orthorhombic (oIII, Pca2_1) Hf0.25Zr0.75O2 with 1.56% of its oxygen sites left vacant without charge compensation, relaxed lattice parameters and positions (zero stress), one Zr24Hf8O63 SQS, no configurational averaging; LDA (remark: not checked against measurements); mean static permittivity (at fixed strain) 23.7; mean optical permittivity 5.68; static permittivity along the long axis a (at fixed strain) 20.9; static permittivity along b (at fixed strain) 25.8; static permittivity along the polar axis c (at fixed strain) 24.3
bare RuAl (110) substrate, surface Ru atom (bonded to H, 6 Al and 4 Ru; level with the adsorbate-free surface's top heavy atom; one of 2 alike) beside reacted SiH4 (split into SiH2 (on Ru) and 2 × H (on Ru)), coverage 1.00 × 10¹⁴ cm⁻²; r2SCAN on r2SCAN+rVV10 geometries (remark: other products may be lower); Bader charge of Ru (ground state) -1.64 e; Bader charge of Ru (with the core hole, counting its charge) -1.50 e